We ran r²SCAN on NbMoN2 [Pmmn] and found that its modulus of rigidity is 185 GPa and its Young's modulus of elasticity is 472 GPa.
When TaBe3 [R-3m] is calculated with LDA, the modulus of rigidity is 151 GPa and the Young's modulus of elasticity is 353 GPa.
We ran r²SCAN on Mg2CuZn [Cmcm] and found that its modulus of rigidity is 40 GPa and its Young's modulus of elasticity is 100 GPa.
When MgRu2Sb [Fm-3m] is calculated with r2SCAN+rVV10, the modulus of rigidity is 111 GPa and the Young's modulus of elasticity is 279 GPa.
We ran r2SCAN+rVV10 on Ba2F5 [R-3m] and found that its modulus of rigidity is 29 GPa and its Young's modulus of elasticity is 76 GPa.
When Hf2GeSi3 [C222_1] is calculated with r²SCAN, the modulus of rigidity is 106 GPa and the Young's modulus of elasticity is 252 GPa.
When Cu2ZnSiTe2S2 [C2] is calculated with r²SCAN, the modulus of rigidity is 32 GPa and the Young's modulus of elasticity is 83 GPa.
When Zr48CoSi15 [P1] is calculated with r²SCAN, the modulus of rigidity is 55 GPa and the Young's modulus of elasticity is 143 GPa.
When Ba3In2O6 [I4/mmm] is calculated with r²SCAN, the modulus of rigidity is 42 GPa and the Young's modulus of elasticity is 110 GPa.
When CeHgV2O8 [I-4m2] is calculated with r²SCAN, the modulus of rigidity is 31 GPa and the Young's modulus of elasticity is 85 GPa.
When Er2AsCl2 [P-3m1] is calculated with r2SCAN+D4, the modulus of rigidity is 19 GPa and the Young's modulus of elasticity is 48 GPa.
We ran r²SCAN on NiRhGe [Pnma] and found that its modulus of rigidity is 65 GPa and its Young's modulus of elasticity is 176 GPa.